First-principles data

Within DD-r²SCAN, a nitrogen dopant on an oxygen site (N(O)) in HfO2 (#29) (4-coordinate O site, mean O–Hf bond length 2.18 Å, spin-only moments 1 μB (charge 0) and 0 μB (charge -1), charge 0 in a higher-lying local minimum) (remark: from an extrapolated curve; such barriers missed their lab check, and real ones can be far lower) is found to have a classical hole capture barrier at charge -1 from the configuration coordinate diagram of 0.18 eV.
A molybdenum dopant on a gallium site (Mo(Ga)) in monoclinic Ga2O3 (Ga site with O coordination number 6 and average bond distance 2.00 Å, supercell moment 1 μB for charge +2, 2 μB for charge +1) was studied in HSE06 (remark: from an extrapolated curve; such barriers missed their lab check, and real ones can be far lower), where its Eb,n (classical, CC diagram, q = +2 before capture) equals 0.34 eV.